Simulation summary

PBE predicts that the (100) surface of YCrO3 (Pnma) (5.6 Å film) (remark: not the ground state) has a net spin moment of 0.60 μ_B/atom.

PBE predicts that a thin (111)-oriented layer of Ni (about 12 Å thick) has a net spin moment of 0.66 μ_B/atom.

HSE06 predicts that LiMgFe4O8 (F-43m, No. 216) (remark: not the ground state; doubtful: the run may have ended in a false, metastable or unconverged electronic or spin state) has a net spin moment of 0.36 μ_B/atom.

PBE gives a (010)-oriented CoPdNi2 surface (C2/m, No. 12) (7.8 Å film) a net spin moment of 0.93 μ_B/atom.

RPBE gives a (001)-oriented rock-salt NiO surface (4.2 Å film) (remark: not the ground state) a net spin moment of 0.92 μ_B/atom.

PBEsol gives TiCo (Pm-3m, No. 221) (remark: not the ground state) a net spin moment of 0.34 μ_B/atom.

rev-vdW-DF2 gives a nanosheet of CrNbS2Se2 (P2/m, No. 10) (1 layer) a net spin moment of 0.41 μ_B/atom.

r2SCAN predicts that SrEuSiGe3 (Imm2, No. 44) has a net spin moment of 1.14 μ_B/atom.

r2SCAN predicts that a (100)-oriented Fe2CoNi surface (Imm2, No. 44) (3.7 Å film) has a net spin moment of 2.21 μ_B/atom.

PBE gives a thin (110)-oriented layer of Fe3Ga (about 8 Å thick, with Ru for the outermost Fe) a net spin moment of 0.89 μ_B/atom.

In the lab, Co (P63/mmc) shows a saturation moment per atom of 1.74 μB (0 K). r2SCAN gives alpha-Co a net spin moment of 1.76 μ_B/atom.

LDA predicts that the (100) surface of rutile VO2 (P42/mnm) (6.8 Å film) has a net spin moment of 0.26 μ_B/atom.